Calculated properties

crystal, symmetry, case, theory, remark, result
"tin-doped tetragonal-phase HfO2 (P42/nmc), doping level 6.25% of cation sites", -, "stress-free, one quasi-random Hf30Sn2O64 cell", LDA, not checked against measurements, "min(a_pc, b_pc, c_pc) 5.006 angstrom; middle pseudocubic lattice parameter 5.009 angstrom; longest pseudocubic axis 5.115 angstrom"
SiGe (F-43m) with N on 1.56% of the Ge sites (3.7×10²⁰ cm⁻³), -, "ordered alloy, periodic array of neutral dopants, at the undoped r2SCAN lattice, site symmetry 3m, no spin-orbit coupling", TASK on r²SCAN geometries, not checked against measurements, "computed mean energy of the minority-spin in-gap impurity band above the valence band maximum 0.98 eV; computed low-energy edge of the spin-minority impurity band (IB) in the forbidden gap, measured from the VB top 0.62 eV; computed height of the minority-spin in-gap dopant band top above the VB edge 1.11 eV; occupancy of the minority-spin in-gap impurity band 0.0 %; N-projected weight of the in-gap impurity band (minority spin) 9 %; contribution from the neighbours of N to the impurity band in the band gap (minority spin) 30 %"
gas-phase EI fragmentation CHBrI2 + e⁻ → [CBrI2]⁺ + H + 2e⁻, -, -, ωB97M-V//ωB97X-D3(BJ), -, reaction threshold energy from thermochemistry at 0 K 11.52 eV
silver impurity at the CSL Σ9 (221)[1-10] symmetric tilt boundary in fcc copper, -, "substituting for Cu 2.2 Å from the boundary plane, one solute atom per 0.77 nm²", r2SCAN, this method missed its lab check, energy of the segregated solute minus that of the solute on a substitutional site in bulk Cu -0.11 eV
unsupported 8-cation-layer HfO2 (112) slab cleaved from the tetragonal P42/nmc phase, -, "indexed on a 3.6 × 3.6 × 5.2 Å cell, with 3 NH3 taken up on each face per 36 Å² cell", r²SCAN+rVV10, "not checked against measurements; the film left that phase as it relaxed, and what it became depends on the search", mean Bader charge of 3-coordinate oxygen at the surface -1.31 e; average M–OH bond length for surface OH coordinated to 1 cation 2.05 angstrom; mean net Bader charge of OH attached to 1 cation at the surface -0.72 e
180° domain wall of (010) orientation in ZrO2 in its polar orthorhombic Pca2_1 structure, -, "with the tetragonal pattern reversed and the polar layers in register, which is locally Pbca, at -2% biaxial strain across the polar axis", r²SCAN+rVV10, not checked against measurements, "domain-wall energy -60.8 mJ/m²; coherent wall-motion barrier per step with O passing through the cation plane 160.4 mJ/m²; field that removes the barrier for the whole wall to move at 0 K (with oxygen crossing the cation plane) 10 MV/cm; polarization jump across the wall, with O passing through the cation plane 128.9 μC/cm2; expansion normal to the domain wall -4 pm"
the reaction ring-C6* → chain-C6* on Si-terminated TaSi2(10-12), -, "chain-C6: a chain of bare carbon atoms, ring-C6: a ring of bare carbon atoms", rev-vdW-DF2, the surface itself rearranges, "TS bond distance of the cleaving C–C bond 2.06 angstrom; absolute value of the transition-state imaginary frequency, frozen slab 384 cm⁻¹; net adsorbate charge at the transition state from Bader analysis -4.16 e; ZPE(TS) − ZPE(reactant state) -0.07 eV"
bare C54-TiSi2(001), -, "C atom (bonded to 3 H and C) of intact adsorbed BuSH, coverage 0.64 per nm²", RPBE ΔSCF on r²SCAN+rVV10 geometries, "not checked against measurements; the thin slab distorts; the surface is metastable, as it has a lower form", "core-level C 1s binding-energy shift (relative to C bonded to 3 H and C in gaseous BuSH, after adding the adsorbate-free surface's work function) -1.53 eV"
clean iridium (111) surface, -, "ordered monolayer of the phosphonic acid C12H27O3P (R-PO(OH)2 → RPO3H* + ½ H2, R = dodecyl), 5.24 molecules per nm², 1 per cell", rev-vdW-DF2, not checked against measurements, bare-surface work function Φ_0 5.79 eV
HfPtAl intermetallic, No. 189, r2SCAN structure, r²SCAN + SOC + Boltzmann transport with a constant relaxation time, the same calculation in r2SCAN missed its lab check on Hall coefficients for a constant mean free path; so anisotropic that a polycrystal's value can lie far from the mean, ordinary low-field Hall coefficient R_H for B ∥ a at 295 K (negative for electrons) 5.59 ×10⁻¹⁰ m³/C; low-field ordinary Hall coefficient R_H at 295 K for B ∥ c 13.9 ×10⁻¹⁰ m³/C; directional mean of the ordinary Hall coefficient for ω_cτ ≪ 1 at 295 K (R_H < 0 for electrons) 8.35 ×10⁻¹⁰ m³/C
4H-SiC, No. 186, "B–B complex (B_C–B_C), 4H polytype, charge +1, spin 1/2, on the quasi-cubic site of C and the quasi-cubic site of C, about C1 symmetry, nucleus: Si with 3 C at 1.88 to 1.89 Å and 1 B at 1.97 Å, 1.97 Å from the atom with the most spin", DD-PBE0 on HSE06 geometries, probably depends on the cell's size, spin density integrated over the atom's Voronoi cell 0.024 electrons
the gas-phase dissociative electron attachment e⁻ + GaH3(OMe2) → GaH2(OMe2) + H⁻, -, -, CCSD(T)//ωB97X-D3(BJ), not checked against measurements, reaction threshold energy from thermochemistry at 0 K 2.84 eV
the third transition state in the aqueous cleavage of the Si-N bond of Si(NHSiH3)2(OH)-NHSiH3 (a cluster model of silicon nitride) by H2SO4, -, "3 further explicit waters, etchant at 1 mol/L, its parts already together, associative path; at this point: Si-N breaks", ωB97M-V/SMD//B3LYP-D4, -, Si–N(leaving group) Wiberg bond index 0.14; q_IAO(central Si) 1.82 e; IAO partial charge of the leaving nitrogen atom -0.98 e
"HCl/TiO2(110) (rutile, 7.8 molecules nm⁻² adsorbed on the clean surface)", -, "reaction HCl(g) → HCl(surface, split or whole), 1.15 nm² cell", HSE06//r²SCAN+rVV10, "not checked against measurements; a rebuilt layer, which a real surface needn't reach; sensitive to the slab's thickness", mean reaction energy between zero coverage and this coverage -0.59 eV; mean energy of reaction for raising the coverage from 5.2 per nm² to this value -0.08 eV
Ta in place of one Si atom 1.9 Å below the Si-terminated NbSi2(10-12) surface, -, -, RPBE on rescaled rev-vdW-DF2 geometries, the same calculation in rev-vdW-DF2 missed its lab check on pure metals, "substitution energy of Ta for Si relative to bulk Ta and bulk Si 1.63 eV; solute segregation energy (zero at the corresponding site 4.1 Å deep, negative where this site is more stable) -0.14 eV"
CHNH2* on Co(0001), -, -, rev-vdW-DF2, -, net QTAIM charge on the adsorbate -0.32 e; adsorption-induced work function change at a coverage of one adsorbate per 0.85 nm² -1.02 eV; maximum harmonic vibrational wavenumber of the adsorbate 3454 cm⁻¹